Compound & Symmetry & Method & Remark & Result \\
\hline
Ge3Se4O2 & #1 & r2SCAN meta-GGA & - & hole effective mass (harmonic mean over directions) 1.172 m_0; maximum phonon frequency at Γ (simulation cell) 793.8 1/cm; ΔE_mix vs. P3121 GeO2 and P3121 GeSe2 82.17 meV/atom \\
ordered Cs0.5Rb0.5Li2P & #25 & GGA-PBEsol & doubtful & hole effective mass (harmonic mean over directions) 0.505 m_0 \\
Al2SiSe & #122 & r2SCAN+D3(BJ) & - & hole effective mass (harmonic mean over directions) 0.562 m_0 \\
AlAsO4 (aluminum orthoarsenate) & #227 & r2SCAN meta-GGA & - & hole effective mass (harmonic mean over directions) 1.630 m_0; maximum phonon frequency at Γ (simulation cell) 1026 1/cm \\
NiIn2S4 (nickel thioindate) & #12 & BEEF-vdW & - & hole effective mass (harmonic mean over directions) 1.245 m_0; highest spin moment of any atom 1.234 μ_B \\
CdAg2SiSe2Te2 & #5 & DFT-LDA & doubtful: the gap is so narrow that the bands may be inverted & hole effective mass (harmonic mean over directions) 0.264 m_0 \\
ordered In0.25Ga0.25Al0.5Sb & #38 & r2SCAN meta-GGA & - & hole effective mass (harmonic mean over directions) 0.130 m_0 \\
RbBaP & F-43m & MGGAC & doubtful & hole effective mass (harmonic mean over directions) 1.433 m_0 \\
ordered Al2Se0.5S2.5 & #1 & SOGGA & - & hole effective mass (harmonic mean over directions) 1.345 m_0; maximum phonon frequency at Γ (simulation cell) 498.7 1/cm; ΔE_mix vs. Cc Al2Se3 and Cc Al2S3 3.047 meV/atom \\
Cs2TiTeO6 & Fm-3m & r2SCAN meta-GGA & - & hole effective mass (harmonic mean over directions) 1.265 m_0 \\
AuAg3TeSe & #146 & revTPSS & doubtful: the gap is so narrow that the bands may be inverted & hole effective mass (harmonic mean over directions) 0.940 m_0 \\
Cs2I5Cl & R-3m & GGA-PBEsol & - & hole effective mass (harmonic mean over directions) 1.296 m_0; maximum phonon frequency at Γ (simulation cell) 189.9 1/cm; ΔE_mix vs. R-3m CsCl3 and R-3m CsI3 50.86 meV/atom \\
Na3H2At & #139 & GGA-PBEsol & - & hole effective mass (harmonic mean over directions) 0.998 m_0; isotropic shear modulus μ (Hill approximation) 9.85 GPa; VRH Young's modulus 25.29 GPa; C11 31.70 GPa; C12 25.87 GPa \\
Pt3PdHf4Ge4 & #215 & r2SCAN meta-GGA & - & hole effective mass (harmonic mean over directions) 0.334 m_0 \\
BiIn2LiI6 & #146 & r2SCAN meta-GGA & - & hole effective mass (harmonic mean over directions) 0.756 m_0 \\
Ga2AlAs2P & Cm & r2SCAN+D3(BJ) & - & hole effective mass (harmonic mean over directions) 0.261 m_0 \\
NaCd2GaO4 & I-42m & vdW-DF3-opt2 & - & hole effective mass (harmonic mean over directions) 0.571 m_0 \\
CdScCsI6 & #149 & DFT-LDA & doubtful & hole effective mass (harmonic mean over directions) 1.087 m_0 \\
ZnCsP & #194 & r2SCAN meta-GGA & - & hole effective mass (harmonic mean over directions) 0.221 m_0 \\
ordered Rb0.5K0.5AuSe0.5S0.5 & #38 & SCAN+rVV10 & - & hole effective mass (harmonic mean over directions) 0.802 m_0 \\
NbNaO2 & #160 & r2SCAN meta-GGA & - & hole effective mass (harmonic mean over directions) 0.700 m_0 \\
Te2As2Se & #166 & DFT-LDA & - & hole effective mass (harmonic mean over directions) 0.240 m_0 \\
Na2CsSbS4 & #121 & r2SCAN meta-GGA & doubtful & hole effective mass (harmonic mean over directions) 2.129 m_0 \\
MgCd2AsClI2 & Pm & r2SCAN meta-GGA & doubtful & hole effective mass (harmonic mean over directions) 0.385 m_0 \\